First-principles data

Within CHGNet 0.3.0+D3(BJ) (machine-learned potential), AlBN$_2$ (Pmc2$_1$) (+1% uniaxial deformation along [100]) is found to have a strain energy E$_s$ of 0.828 meV atom⁻¹ and a uniaxial normal stress (compression negative) of 3.386 GPa.